Q: What does r²SCAN ΔSCF on r²SCAN+rVV10 geometries give for a surface O atom (bonded to H and Hf, and to C of the adsorbate; 0.8 Å above the adsorbate-free surface's top heavy atom) beside intact adsorbed HCHO on a-HfO₂ (6.7 OH/nm²) (coverage 0.84 per nm²) (remark: its lab check passed, but had no case like this; one small patch, and a learned potential made the glass; at best metastable, as a reacted form is lower; a bond of the surface opens)?
A: The O 1s core-level binding energy (CLBE, from the surface's pre-adsorption vacuum level, aligned to one measured peak) is 538.43 eV, the XPS chemical shift of O 1s from the substrate component is 4.08 eV, the initial-state contribution to the O 1s core-level shift relative to the substrate peak is 2.43 eV and the final-state component of the O 1s CLS (referenced to the substrate line) is 1.65 eV.

Q: What does r²SCAN ΔSCF on r²SCAN+rVV10 geometries give for an O atom (bonded to H and C, and to Al of the surface; donating an H bond to O) of intact adsorbed acetic acid on (11̄02) face of alpha-phase Al₂O₃, hydroxylated to 4.1 terminally bound and 4.1 bridge-bonded OH per nm² (coverage 0.82 per nm²) (remark: a bond of the surface opens)?
A: The O 1s core-level binding energy (CLBE, from the surface's pre-adsorption vacuum level, aligned to one measured peak) is 537.70 eV, the XPS chemical shift of O 1s from the substrate component is 1.88 eV, the initial-state contribution to the O 1s core-level shift relative to the substrate peak is 1.55 eV and the final-state component of the O 1s CLS (referenced to the substrate line) is 0.33 eV.

Q: What does HSE06 ΔSCF on r²SCAN+rVV10 geometries give for a surface O atom (bonded to H and Si, and to Mo of the adsorbate; 3.4 Å below the adsorbate-free surface's top heavy atom) beside intact adsorbed MoCl5 on α-cristobalite SiO₂(101) surface with 2.4 OSi(CH3)3 and 2.4 OH groups per nm² (coverage 0.61 per nm²) (remark: its lab check passed, but had no case like this; one of several forms of this termination)?
A: The O 1s core-level binding energy (CLBE, from the surface's pre-adsorption vacuum level, aligned to one measured peak) is 538.67 eV and the XPS chemical shift of O 1s from the substrate component is 1.45 eV.